Computed values

PBE gives Ga3InAs2Sb2 (space group P3m1, #156) (remark: doubtful: the cell and its end members may not have kept one structure) a mixing energy relative to Ga2AsSb and In2AsSb in the P3m1 structure of 35.86 meV/atom. PBE predicts that GaInAsSb (space group P3m1, #156) (remark: doubtful: the cell and its end members may not have kept one structure) has a mixing energy relative to Ga2AsSb and In2AsSb in the P3m1 structure of 61.66 meV/atom.